{"formula": "CsKMgBr₄", "sg": "#11", "xc": "r2SCAN+rVV10", "calculated bandgap energy [eV]": 4.83}